Computed values

alpha-CdSO₄, In incorporated on the Cd sublattice (In_{Cd}), 1 in 4 by PBE → a-axis length 6.678 angstrom, unit cell dimension b 4.894 angstrom, c-axis length 4.924 angstrom, average distance from the impurity site to the 6 nearest atoms 2.458 angstrom, relative change in mean atomic volume 2.668 %
ordered CoSi₀.₂₅Ge₀.₇₅ (space group Cm) by PBEsol → a-axis length 11.51 angstrom, unit cell dimension b 3.643 angstrom, c-axis length 4.852 angstrom, theoretical density 7.969 g/cm3, average nearest-neighbor distance ⟨dNN⟩ 2.337 angstrom, lattice parameter β (conventional cell) 99.42 °
stishovite (SiO₂) (space group P4₂/mnm) by PBE → a-axis length 4.249 angstrom, c-axis length 2.704 angstrom, theoretical density 4.087 g/cm3, average nearest-neighbor distance ⟨dNN⟩ 1.782 angstrom, separation of the closest pair of atoms 1.782 angstrom [experiment: a = 4.18, c = 2.667 Å (stishovite), density = 4.28 g/cm³ (stishovite, 298 K, crystallographic)]
Pt3Ag2 (space group C2/m), Cd substituting for Ag, 8.33% Cd by r2SCAN → a-axis length 8.775 angstrom, unit cell dimension b 4.008 angstrom, c-axis length 6.245 angstrom, average distance from the impurity site to the 12 nearest atoms 2.848 angstrom, relative change in mean atomic volume 0.376 %